Q: What does DFT (PBEsol) give for HfTi2Os3Al6 (Imm2)?
A: The ΔHf is -0.48 eV/atom.

Task: estimate the HSE06 hybrid DFT result for CdZn6S7 (R3m).
Answer: volume per atom 20.7 A^3/atom

Q: What does DFT (PBEsol) give for HfRuNiAl (F-43m)?
A: The elastic stiffness coefficient c44 is 91.01 GPa, the Poisson's ratio (Hill) is 0.371, the polycrystalline longitudinal sound velocity is 5.014 km/s, the S-wave velocity of the polycrystalline material is 2.274 km/s and the Debye temperature (elastic) is 313.7 K.

Task: estimate the PET-MAD-S 1.6 (machine-learned potential) result for RbLaF₄ (P4/mmm).
Answer: min. optical phonon freq. at Γ (imag. as negative) 91.57 cm⁻¹, average lattice thermal conductivity at room temperature 3.855 W/m-K, κph(300 K) perpendicular to the c axis 4.483 W/m-K, lattice thermal conductivity parallel to c (300 K) 2.600 W/m-K and Tr(κL)/3 at room temperature with zero isotopic mass variance 3.860 W/m-K

Q: What does DFT (PBEsol) give for NaLiAgBi (F-43m) (using the NaLiAgSb cell parameters)?
A: The avg. NN distance rNN is 2.938 Å and the ⟨d⟩ from the Bi site to its 8 NNs is 2.938 Å.

Task: estimate the HSE06 hybrid DFT result for NbP (Pnma).
Answer: min. optical phonon freq. at Γ (imag. as negative) 123.9 cm⁻¹

Task: estimate the MS2 result for ordered Cd₀.₅Hg₀.₅Se (Cm) (ε_biax = +1.5% in the (001) plane, all other strains zero) (remark: doubtful: the gap is so narrow that the bands may be crossed or inverted).
Answer: theoretical lowest direct band-gap energy E_dir 0.052 eV

Task: estimate the r2SCAN meta-GGA result for Al2PAs (P-4m2) (at 2 GPa).
Answer: volume per atom 21.1 A^3/atom

Q: What does mBJ give for CaSbNO₂ (Ima2)?
A: The CBM effective mass is 0.45 m0.

Q: What does DFT (PBEsol) give for KGeBi (R3m)?
A: The elastic stiffness coefficient c44 is 13.31 GPa, the Poisson's ratio (Hill) is 0.242, the polycrystalline longitudinal sound velocity is 2.922 km/s, the S-wave velocity of the polycrystalline material is 1.704 km/s and the Debye temperature (elastic) is 174.6 K.

Q: What does r2SCAN+D3(BJ)-ATM+SOC give for ordered InP₀.₈Sb₀.₂ (Imm2) (-2.4% (100) biaxial strain)?
A: The theoretical electronic band gap is 0.65 eV.

Task: estimate the PET-OMAD-S (machine-learned potential) result for CsNaTe (P-6m2).
Answer: ΔHf -0.94 eV/atom

Q: What does PBEsol+SOC give for MnCu₂SiS₄ (Pmn2₁)?
A: The net magnetization is 0.62 μ_B/atom.

Task: estimate the r2SCAN-L result for ZnTi₅ (P-6m2).
Answer: mean density of states in a window of roughly ±0.2 eV centred on EF 0.947 states/eV per atom

Q: What does DFT (PBEsol) give for Ca₃Mg₃Ag₂Au₄ (Cm)?
A: The mean density of states in a window of roughly ±0.4 eV centred on EF is 0.448 states/eV per atom, the GH is 21.42 GPa, the VRH-averaged elastic modulus E is 54.72 GPa, the highest zone-center phonon frequency of the computed cell is 263.1 cm⁻¹, the mixing enthalpy with respect to R-3m CaMgAu₂ and R-3m CaMgAg₂ is -10.06 meV per atom and the Poisson's ratio (Hill) is 0.277.

Q: What does HISS give for HfMo₃C₄ (Cmmm)?
A: The Debye temperature (elastic) is 708.0 K.

Q: What does vdW-DF-C09 give for RuAuF₆ (R-3) (remark: not the ground state)?
A: The largest local spin magnetic moment μ_spin is 1.784 Bohr magnetons.

Q: What does optB88-vdW give for LuHfGe4 (Pm)?
A: The mean density of states in a window of roughly ±0.4 eV centred on EF is 0.316 states/eV per atom.

Task: estimate the AM05 result for HHgOF (Pnma).
Answer: directionally averaged hole effective mass (harmonic mean) 1.466 m0

Task: estimate the MS2 result for LiScRhSb (F-43m).
Answer: ΔHf -0.90 eV/atom

Q: What does r2SCAN meta-GGA give for Sc₆Zn₂HgAl₃ (Cmmm)?
A: The crystal density is 4.862 g/cc, the avg. NN distance rNN is 2.892 Å, the a-axis length is 4.739 Å, the lattice parameter b is 14.21 Å, the c-axis length is 6.917 Å and the mean nearest-neighbour (NN) distance of zinc for a coordination number of 8 is 2.914 Å.

Q: What does HSE06+D3(BJ) give for NbCdI₄ (C2/m) (using the VCdI₄ cell parameters)?
A: The theoretical electronic band gap is 0.00 eV.

Task: estimate the MACE-MPA-0 (machine-learned potential) result for TaNb2Ru6Pt3 (C2/m).
Answer: ΔHf -0.41 eV/atom

Task: estimate the DFT (PBEsol) result for BaSr2In4O9 (R32) (remark: doubtful: the cell and its end members may not have kept one structure).
Answer: mixing enthalpy with respect to R32 Ba₃In₄O₉ and R32 Sr₃In₄O₉ -4.879 meV per atom